* ordered RuTa₀.₅Nb₀.₅O₄ (Immm): r²SCAN (remark: doubtful: it includes the strain energy of another functional's geometry) mixing enthalpy with respect to Cmmm RuNbO₄ and Cmmm RuTaO₄ -0.326 meV/atom